crystal; space group; case; functional; remark; result
beta-Si3N4; P63/m; C on N's site next to Si on N's site, charge -1, spin 1/2, on the N site with 3 Si at a mean 1.73 Å and the N site with 3 Si at a mean 1.73 Å, about C1 symmetry, nucleus: C with 4 Si at 1.82 to 1.95 Å, part of the defect, 3.37 Å from the atom with the most spin; DFT-HSE06; this charge is never the stable one; "A(¹³C) principal value (smallest in magnitude) 72.4 MHz; ¹³C hyperfine tensor eigenvalue with the second-largest absolute value 73.5 MHz; ¹³C hyperfine principal value Azz (largest in magnitude) 91.4 MHz; core spin-polarisation contribution to the ¹³C Fermi contact term -4.96 MHz"
Pt; Fm-3m; helium interstitial migration; PBEsol on rescaled r²SCAN geometries; "not checked against measurements; run without spin, though r2SCAN would give the crystal moments; in at least one functional the barrier is too small to resolve"; "migration barrier for 3D diffusion without ZPE correction 0.02 eV; Em for 3D diffusion (incl. r2SCAN ZPE) -0.01 eV"
elementary step AlCl3* → AlCl2* + Cl* on Al3Ta(110) (Al termination) with CH3O pre-adsorbed at 8.6 per nm²; -; lateral cell area: 1.4 nm²; rev-vdW-DF2; "this method missed its lab check on clean surfaces' barriers; the surface itself rearranges; the layer rearranges into a lower form than its reference; it may split as it lands; the saddle has no imaginary mode on a rigid slab; counts from the reactant's rearranged layer; the top may be too high, as its layer is in a higher form than the reactant's"; reaction barrier measured from the adsorbed reactant 1.51 eV
cyclo[C(CH3)CCCHCH(O)]* + * → cyclo[C(CH2)CCCHCH(O)]* + H* over Ir(100); -; -; harmonic transition-state theory on RPBE//rev-vdW-DF2; -; "log10 of the forward rate coefficient in s⁻¹ at 200 °C 5.0; log10 of the forward rate coefficient in s⁻¹ at 300 °C 6.4; log10 of the forward rate coefficient in s⁻¹ at 400 °C 7.4; log10 of the site-normalized backward rate constant in s⁻¹ at unit coverages, 300 °C 5.8"
SiO2(101) (α-cristobalite, single SiOH: 4.9 nm⁻²); -; "C atom (in C9H17N2Zr; bonded to 3 H and N; one of 4 alike) of the adsorbed product of the step O-H* + ZrCp(NMe2)3 → O-Zr(C5H5)(NMe2)2* + HNMe2, surface concentration Γ = 0.61 nm⁻²"; PBEsol ΔSCF on r²SCAN+rVV10 geometries; "not checked against measurements; the product may have lower forms"; carbon 1s binding energy minus that of carbon bonded to 3 hydrogen atoms and one nitrogen atom in gaseous ZrCp(NMe2)3 0.35 eV
amorphous In-Ga-Zn-O (In:Ga:Zn = 2:3:1); -; "O atom (neighbours In at 2.06 Å (which has 6 O), In at 2.09 Å (4 O), In at 2.12 Å (6 O); 3.33 Å from the defect) at an O vacancy with one H 4.0 Å away (charge 0; as H on metal; the missing O was bonded to 2 In and 2 Ga; the metals nearest to the vacant site are In at 1.7 Å, Zn at 1.8 Å, Ga at 2.2 Å, Ga at 3.2 Å and Ga at 3.6 Å)"; DFT-r2SCAN; "a learned potential made the glass; it may ionize in a larger cell; this form is never the stable one in HSE06"; "s-orbital spin population in the atom's PAW sphere 0.006 electrons; spin-up minus spin-down p occupancy of the atom's PAW sphere 0.051 electrons"
isolated Mg(ads) at step B (triangular microfacet) of Zn(0001); -; -; DFT-PBEsol; the same calculation in r2SCAN+rVV10 missed its lab check on metal adatoms; adsorption energy at the base of the step, with respect to an isolated atom (negative means binding) -1.643 eV
the gas-phase silylation NbH3Cp2 + Si2H6 → NbH2(SiH3)Cp2 + SiH4; -; -; transition-state theory with Eckart tunneling on PBE0-D3(BJ)//ωB97X-D3(BJ); not checked against measurements; "log10(k∞/cm³ molecule⁻¹ s⁻¹) at 100 °C -39.6; log10(k∞/cm³ molecule⁻¹ s⁻¹) at 200 °C -34.3; log10(k∞/cm³ molecule⁻¹ s⁻¹) at 300 °C -30.8; log10(k∞/cm³ molecule⁻¹ s⁻¹) at 400 °C -28.4"
uncovered (100) face of copper; -; Si atom (bonded to N and 3 C) of intact adsorbed SiMe3(NMe2), surface concentration Γ = 0.99 nm⁻²; r²SCAN ΔSCF on r²SCAN+rVV10 geometries; "not checked against measurements; the hole is probably overscreened in this small cell"; "core-level Si 2p3/2 binding-energy shift (relative to Si bonded to N and 3 C in gaseous SiMe3(NMe2), after adding the adsorbate-free surface's work function) -0.02 eV; final-state (screening) part of the Si 2p3/2 shift (relative to Si bonded to N and 3 C in gaseous SiMe3(NMe2), after adding the adsorbate-free surface's work function) -1.64 eV"
F_i in a-In-Zn-O (In:Zn = 1:2); -; averaged over sites; HSE06 + transition-state theory with r²SCAN prefactors; "a learned potential made the glass; not checked against measurements; a lower hop is often missed; one hop doesn't show how mobile it is"; "log10 Γ for the lowest-barrier hop of F to another site, Γ in s⁻¹, q = -1, 100 °C -0.3; log10 Γ for the lowest-barrier hop of F to another site, Γ in s⁻¹, q = -1, 250 °C 3.5; log10 Γ for the lowest-barrier hop of F to another site, Γ in s⁻¹, q = -1, 400 °C 5.6"
amorphous InGaZnO4 (a-InGaZnO4); -; "Ga atom (neighbours O at 1.86, 1.87, 1.91 and 2.19 Å; H at 1.66 Å; nearest metal Zn at 3.03 Å; 1.66 Å from the defect) at an O vacancy holding one H (charge -1; as H on metal; the missing O was bonded to 2 In and 1 Zn; nearest metals In at 1.8 Å, In at 1.9 Å, Zn at 2.2 Å, Ga at 2.8 Å and Ga at 3.0 Å)"; LAK on r²SCAN geometries; "such values missed their lab check; a learned potential made the glass; the structure isn't a minimum in HSE06; it may ionize in a larger cell; metals trap two of the electrons, and in HSE06 such forms are almost never as stable as charge +1; the sign means little, as η is near 1"; "⁷¹Ga QCC (C_Q) 10.2 MHz; ηQ 0.93"
alpha-AlF3; R-3c; point defect S_F; DFT-HSE06; "a further charge may be stable; not checked against measurements"; lowest stable charge state q -1 e
bixbyite In2O3; Ia-3; Cr on In's site, charge +2, spin 1/2, on the In site with 6 O at a mean 2.19 Å, about C2 symmetry; DFT-HSE06; -; "net spin magnetization summed over all Cr sites 1.17 electrons; net spin magnetization summed over all In sites 0.02 electrons; net spin magnetization summed over all O sites -0.19 electrons"
oxidative addition reaction Rh(Me-amd)(CO)2(g) + CH4(g) → RhH(Me-amd)(CH3)(CO)2(g); -; Me-amd: N,N'-dimethylacetamidinate; PW6B95-D3(BJ)//ωB97X-D3(BJ); the same calculation in ωB97M-V missed its lab check on transition metals' reaction enthalpies; ΔHr(T = 298 K) 114.5 kJ mol⁻¹
Al3Ni2; P-3m1; Ir solute, chemical potentials bounded by the elemental phases or spontaneous vacancy formation, competing compounds not considered; DFT-r2SCAN; "this method missed its lab check; this route is in doubt"; "equilibrium Ea for Al-vacancy-assisted diffusion from the ground-state site, Ni-rich 4.15 eV; Al-rich equilibrium activation enthalpy of diffusion via V_Al, with its most stable site as the zero of energy 7.88 eV"
2H-phase WSe2 (P63/mmc) with 2% Re-for-W substitution (dopant concentration 3.2×10²⁰ cm⁻³); -; bulk, neutral dopants in a periodic supercell, pristine r2SCAN+rVV10 lattice constants, C2v site symmetry, SOC neglected; TASK on r²SCAN+rVV10 geometries; "not checked against measurements; another form is close in energy, and other methods may prefer it"; "fraction of the conduction band edge state on rhenium 5.7 %; minority-spin CBM minus majority-spin CBM -0.046 eV"